Computed values

r2SCAN+rVV10 run on Cl6K2Pa in P21/c finished: volume = 30.5 Å³ per atom
r2SCAN+rVV10 run on As8Ho5InO32Tl2 in Pmm2 finished: volume = 12.7 Å³ per atom
r2SCAN+rVV10 run on HfO7P2 in P21/c finished: volume = 14.8 Å³ per atom
r²SCAN run on Ca2HfZrO6 in P21/c finished: volume = 12.8 Å³ per atom
r2SCAN+rVV10 run on C8Cs3 in R-3m finished: volume = 29.6 Å³ per atom
r2SCAN+rVV10 run on Ge2O9Ru2 in Cm finished: volume = 12.8 Å³ per atom
r²SCAN run on C14LiO9Ta5Ti16 in P1 finished: volume = 10.7 Å³ per atom
r²SCAN run on HeP8Y8 in F-43m, no spin finished: volume = 22.0 Å³ per atom
r2SCAN+rVV10 run on I18MnPb8Tb18 in Cm finished: volume = 35.1 Å³ per atom
HSE06 run on BeO4SiZn in R3 finished: volume = 10.5 Å³ per atom
HSEsol run on Fr2Si4O9 in P63/m finished: volume = 13.3 Å³ per atom
r²SCAN run on SrLaFeMoO6 in P21 finished: volume = 12.4 Å³ per atom
PBEsol run on Ru2WZn in Fm-3m finished: volume = 13.9 Å³ per atom
r2SCAN+rVV10 run on Ag2O4RbV in I-42m finished: volume = 15.5 Å³ per atom
r²SCAN run on Hg3S3TeZn in R3m finished: volume = 26.4 Å³ per atom
r²SCAN run on AlGaGe6Pt8 in Pm finished: volume = 16.2 Å³ per atom
r2SCAN+rVV10 run on Bi4TeSe5 in P2/m finished: volume = 30.0 Å³ per atom
r2SCAN+rVV10 run on AgBa2SbTe in P63/mmc finished: volume = 35.8 Å³ per atom
r²SCAN run on Ba4SrH4(CN2)3 in P4/mbm finished: volume = 17.1 Å³ per atom
r2SCAN+rVV10 run on AgKLi2O7P2 in C2221 finished: volume = 12.5 Å³ per atom
r2SCAN+rVV10 run on InNb in P4/nmm finished: volume = 20.0 Å³ per atom
r2SCAN+rVV10 run on Ru9Zn6GeSb8 in Fm-3m finished: volume = 17.4 Å³ per atom
r²SCAN run on Ni9Si in P-1 finished: volume = 10.5 Å³ per atom
r2SCANh run on Ag16Al15ReS24Te8 in P1, no spin finished: volume = 23.3 Å³ per atom
r²SCAN run on Mg45Nd12Sc in R3m finished: volume = 25.9 Å³ per atom
r²SCAN run on UReB4 in P-3m1 finished: volume = 10.2 Å³ per atom
r²SCAN run on Bi3Pt4Sb5 in Pm finished: volume = 24.9 Å³ per atom
r2SCAN+rVV10 run on Bi12Ca5GdKSr5Zn6 in Cm finished: volume = 30.9 Å³ per atom
r²SCAN run on Ge3O8Si in C2/m finished: volume = 8.9 Å³ per atom
r²SCAN run on Al2Cl5CuS in Pmna finished: volume = 27.6 Å³ per atom
r²SCAN run on NiPt2Sn6 in P-3m1 finished: volume = 21.8 Å³ per atom
HSE06 run on CdGaAlSnP4 in I-4 finished: volume = 22.7 Å³ per atom